We ran BSE on r2SCAN on orthorhombic lithium borohydride and found that its Li K-edge linear dichroism is 16.800 Mb and its BSE core-exciton binding energy of the first Li K-edge peak is 2.3 eV.
We ran r2SCAN meta-GGA on Sr3PbS4 (space group P4/mmm, no. 123) and found that its splitting between the top two valence bands at the VBM is 1.33 eV, its minimum CB to CB+1 separation ΔE_min around the CBM is 1.07 eV, its minimum VB1–VB2 splitting over states near the VBM is 1.24 eV, its splitting between the spin-up and spin-down conduction band minima is 0.00 eV, its splitting between the spin-up and spin-down valence band maxima is 0.00 eV and its averaged effective mass of the heavier carrier type (electron or hole) is 0.28 mₑ.
When LuRhAl5 (space group P4/mmm, no. 123) is calculated with DFT (PBEsol), the ρ_el-ph (T = 300 K, lowest-resistivity direction) is 9.45 μΩ cm, the ratio of the largest to the smallest principal resistivity is 1.83, the phonon-limited electrical resistivity at 77 K from the Ziman formula is 1.39 μΩ cm, the phonon-limited (1/ρ)(dρ/dT) at room temperature is 0.38 % per K, the τ_Drude(300 K) is 16.6 fs and the plasma frequency (PBEsol) is 5.15 eV.
We ran derived from perturbation theory for the dielectric response (r2SCAN) on palladium thiophosphate (space group P-3m1, no. 164) and found that its largest principal refractive index is 2.57 and its ⟨Z*⟩(Pd) is 0.15 e.
We ran r2SCAN+rVV10 on lithium hexachloroniobate (space group R-3, no. 148) and found that its density ρ is 2.83 g/cc, its energy above the convex hull of competing phases is 21 meV/atom and its cohesion energy is 3.73 eV per atom.
We ran r2SCAN+rVV10 on ClO3F (space group R3m, no. 160) and found that its atomic volume is 15.7 Å^3/atom.
We ran r2SCAN+rVV10 on LiSrN (space group P-6m2, no. 187) and found that its atomic volume is 14.2 Å^3/atom.
We ran r2SCAN meta-GGA on W2O3N2 (space group P2/c, no. 13) and found that its density ρ is 7.88 g/cc, its energy above the convex hull of competing phases is 134 meV/atom and its cohesion energy is 6.26 eV per atom.
When Tl2I3Br (space group I4mm, no. 107) is calculated with r2SCAN+rVV10, the ΔE_f is -0.54 eV per atom.
When ScIrSn4 (space group I4/mcm, no. 140) is calculated with r2SCAN meta-GGA, the volume-normalized absorption cross-section of a small spherical particle in water, averaged over λ = 700–1350 nm is 4.7 μm² per μm³ and the volume-normalized absorption cross-section of a small spherical particle in water, averaged over λ = 400–700 nm is 12.2 μm² per μm³.
When Zn4SbPI2 (space group P21) is calculated with r2SCAN+rVV10, the calculated E_gap is 1.88 eV.
When Ta7Ga (space group Im-3m, no. 229) is calculated with DFT (PBEsol), the logarithmic average phonon frequency ω_log is 11.7 meV, the λ_L (clean limit) is 49 nm, the superconducting coherence length in the clean limit is 62 nm, the spread of SC gap Δ(k) over the FS is 23 % and the electron–phonon coupling constant times mean square phonon energy is 153 meV².
When LuZrRh2 (space group Fm-3m, no. 225) is calculated with r2SCAN meta-GGA, the atomic volume is 18.1 Å^3/atom.
When MgBe2Cl6 (space group C2/m, no. 12) is calculated with HSE06 hybrid DFT, the calculated min. direct gap is 7.26 eV.
When Y2Ge2O7 (space group Fd-3m) (temperature: 300, grain: 20) is calculated with Boltzmann equation in PET-MAD, on a structure that the potential relaxed and DFT didn't, the relative coherence contribution to the lattice thermal conductivity at room temperature (BTE, machine-learned potential) is 8 %, the relative contribution of four-phonon processes to the scattering of heat-carrying modes at room temperature, from the Boltzmann transport equation with a machine-learned potential is 5 %, the phonon mean free path at which the normalized cumulative κ_L reaches 0.5 (BTE with an MLFF, T = 300 K) is 49.7 nm and the orientationally averaged lattice thermal conductivity κ_lat with grain-boundary scattering (d = 20 nm, T = 300 K, ML potential, BTE) is 3.37 W m⁻¹ K⁻¹.
We ran DFT (PBEsol) on Sc2TcAl (space group Fm-3m) and found that its logarithmic average phonon frequency ω_log is 18.0 meV and its electron–phonon coupling constant times mean square phonon energy is 165 meV².